Crystal; Functional; Remark; Result
crystalline V3AlN4 on amorphous Al2O3 with 4.5 O/nm² between them; r2SCAN; a learned potential made the glass; work function Φ of the detached electrode 5.826 eV
amorphous Zr0.7Sr0.3O1.7 on 4H-SiC; r2SCAN with hybrid band edges; "a learned potential made the glass; this method failed a lab check: barrier for electrons"; electron barrier from 4H-SiC into Zr0.7Sr0.3O1.7 0.515 eV
AlGaAs (Al content 50%)/Al0.0625Ga0.9375As0.9375P0.0625 heterostructure, strained to GaAs (001); HSE06 + spin-orbit coupling; -; "electron barrier from Al0.5Ga0.5As into Al0.0625Ga0.9375As0.9375P0.0625 -0.308 eV; hole barrier from Al0.5Ga0.5As into Al0.0625Ga0.9375As0.9375P0.0625 -0.231 eV; calculated band gap Eg of Al0.5Ga0.5As 1.956 eV; calculated band gap Eg of Al0.0625Ga0.9375As0.9375P0.0625 1.417 eV"
P-3m1 CaMg2Sb2 (0001) contacted by Fd-3m HfW2 (111); r2SCAN+rVV10 with HSE06 band edges; this method failed a lab check: a barrier's change between two metals on one substrate; "Ec − EF at the interface 0.13 eV; EF − Ev at the interface 1.05 eV"